{"formula": "wurtzite BeO", "sg": "P63mc", "case": "N on O's site next to a vacancy of O, in the lowest form on its migration path", "xc": "r2SCAN meta-GGA", "remark": "a rival form or path lies close; not checked against measurements", "relaxation volume (charge -1, Fermi level at the valence band top) [Å³]": 1.1, "relaxation volume (charge -1, Fermi level at the conduction band bottom) [Å³]": -6.8}
{"formula": "baddeleyite-type hafnium(IV) oxide", "case": "tungsten–strontium defect pair (W_{Hf}–Sr_{Hf}), charge +1, spin 1/2, about C1 symmetry, nucleus: Hf with 7 O at 2.02 to 2.24 Å, 3.08 Å from the atom with the most spin", "xc": "HSE06 hybrid DFT", "remark": "this charge is never the stable one; the isotropic part lacks core polarization", "principal ¹⁷⁷Hf hyperfine value (smallest in size) [MHz]": -7.12, "principal ¹⁷⁷Hf hyperfine value (middle in size) [MHz]": -7.25, "principal ¹⁷⁷Hf hyperfine value (largest in size) [MHz]": -8.30}
{"formula": "Al/Mo co-doped tetragonal HfO2 (P42/nmc) with 12.5% Al and 6.25% Mo on the cation sites", "case": "σ = 0, single SQS configuration, Hf26Al4Mo2O64", "xc": "r2SCAN+rVV10", "remark": "not checked against measurements; the tetragonal cell is distorted, and is tetragonal only on average", "mean optical permittivity": 4.74}
{"formula": "gaseous Cr(CO)5", "case": "name: pentacarbonylchromium", "xc": "PBE0-D3(BJ)//ωB97X-D3(BJ)", "adiabatic electron affinity [eV]": 2.22}
{"formula": "AlSc", "sg": "Pm-3m", "case": "unsupported 0.48-nm-thick nanosheet with (110) faces, made, 2-layer slab", "xc": "r2SCAN meta-GGA", "density of states at the Fermi level [states/(eV atom)]": 0.797}
{"formula": "Cl loss from SiHCl3* to form SiHCl2* and Cl* on the Si-terminated (112) facet of tetragonal-phase MoSi2 already carrying 16.9 Si adatoms per nm²", "case": "surface cell area 1.24 nm²", "xc": "r2SCAN+rVV10//rev-vdW-DF2", "remark": "the same calculation in rev-vdW-DF2 missed its lab check on clean surfaces' barriers; the surface itself rearranges; the layer rearranges into a lower form than its reference; the layer has a lower arrangement that the search missed; counts from the reactant's rearranged layer; the top may be too high, as its layer is in a higher form than the reactant's", "activation barrier from the adsorbed reactant [eV]": 0.69}
{"formula": "perovskite BaZrO3 with 1 Ga for Zr and 1 interstitial H in 8 formula units", "case": "lowest arrangement found, stress-free, space group P1, pseudocubic axes a ≤ b ≤ c, single domain at 0 K and fixed strain", "xc": "DFT (PBEsol)", "remark": "not checked against measurements; its symmetry isn't settled", "permittivity between fields of ±1 MV/cm (along b)": 52.7, "polarization induced by 1 MV/cm (along b, in the stiffer sense) [μC/cm²]": 4.51, "energy density stored at 1 MV/cm (along b, in the stiffer sense) [J/cm³]": 2.24, "polarization induced by 1 MV/cm (along b, in the softer sense) [μC/cm²]": 4.65, "energy density stored at 1 MV/cm (along b, in the softer sense) [J/cm³]": 2.31}
{"formula": "La atom dissolved interstitially in amorphous Ni50Ta50", "case": "relaxed from the largest voids, site-averaged", "xc": "PBEsol on r2SCAN geometries", "remark": "the same calculation in r2SCAN missed its lab check; a learned potential made the glass; single hops understate the barrier to diffusion", "barrier of the easiest single hop [eV]": 1.78}
{"formula": "substitutional H on an O site in amorphous In-Ga-Sn-Zn oxide, In:Ga:Sn:Zn = 2:1:1:2", "case": "averaged over sites, Fermi level at EC, chemical potentials from ½O2 and ½H2", "xc": "HSE06 hybrid DFT", "remark": "a learned potential made the glass; not checked against measurements; some of its traps are shallow in r2SCAN, and may ionise in a larger cell; at some sites another trap is over 1 eV lower", "formation energy (charge -1) [eV]": 4.58}
{"formula": "amorphous InGaZnO4 with 6.9 OH per nm²", "case": "band of the bend of OH bonded to Ga and In (the 3rd highest in wavenumber of 3 such; one mode per cell) at the reacting site after the step O-H* + O-SiH2(NEt2)* → (O)2SiH2* + HNEt2 (earlier: SiH2(NEt2)2 binds at O-H and loses NEt2 as HNEt2), 1.2 nm² cell", "xc": "DFT (PBEsol)", "remark": "such values missed their lab check in r2SCAN+rVV10; one small patch, and a learned potential made the glass; the product may have lower forms", "harmonic wavenumber [cm-1]": 857}
{"formula": "amorphous indium zinc oxide with an atomic In:Zn ratio of 1:2", "case": "In atom (with a share of the trapped electrons; neighbours O at 2.15, 2.21, 2.28, 2.31 and 2.34 Å; nearest metal Zn at 2.74 Å; 1.95 Å from the defect) at an O vacancy (charge 0; the missing O was bonded to 3 In and 2 Zn; nearest metals Zn at 1.6 Å, In at 1.9 Å, In at 2.4 Å, Zn at 2.4 Å and In at 2.7 Å)", "xc": "LAK ΔSCF on r2SCAN geometries", "remark": "not checked against measurements; a learned potential made the glass; includes a lasting rearrangement of the glass", "core-level In 3d binding-energy shift (relative to its element's mean in the defect-free film) [eV]": -0.47}
{"formula": "antipolar orthorhombic (Pbca) Hf0.5Zr0.5O2 with S on 6.25% of the anion sites", "case": "stress-free, one quasi-random Hf16Zr16O60S4 cell", "xc": "DFT (PBEsol)", "remark": "not checked against measurements", "shortest edge of the pseudocubic cell [Å]": 5.071, "middle edge of the pseudocubic cell [Å]": 5.097, "longest edge of the pseudocubic cell [Å]": 5.306}